According to hybrid DFT (HSE06), monoclinic Ba2 Pb1 S1 Sr1 Te3 [No. 6] (remark: doubtful: it includes the strain energy of another functional's geometry) has an energy of mixing from Ba2SrPbTe4 and Ba2SrPbS4 in the P2/m structure of 21.30 meV/atom.